Calculated properties

We ran HSE06-D3(BJ)//r2SCAN+rVV10 on the reaction Sc(CF3COO)3* + 3 H* (on O) → Sc vacancy holding 3 H + Sc(CF3COO)3(g) at a top Sc atom (originally bonded to 5 O) on pristine bixbyite Sc$_2$O$_3$(111) surface (1.67 nm² slab cell) (remark: not checked against measurements; a state may be metastable) and found that its etch product desorption energy is 5.96 eV. We ran r2SCAN on an In atom (bonded to 5 O and 1 H; to 6 O without the defect; 2.08 Å from the defect) at an O vacancy holding one H (charge +1; as H on metal; the missing O was bonded to 2 In and 2 Zn; nearest metals Zn at 2.0 Å, In at 2.1 Å, Zn at 2.1 Å, In at 2.5 Å and Zn at 2.9 Å) in amorphous In-Zn oxide (In:Zn = 1:2) (remark: not checked against measurements; a learned potential made the glass; without the cell's charged background, about 0.2 eV higher per unit of positive charge; with the core hole its sign may differ) and found that its In 1s BE shift (initial state only) vs. mean In BE of the defect-free film is 0.09 eV and its initial-state In 1s core-level binding energy shift relative to the same atom in the defect-free structure is 0.28 eV.